First-principles data

r2SCAN predicts that Nb5Ge3C (P6_3/mcm) has a net moment of 0.00 μB/atom. PBE predicts that ScTa2B4 (Immm) has a volume of 10.7 Å³/atom.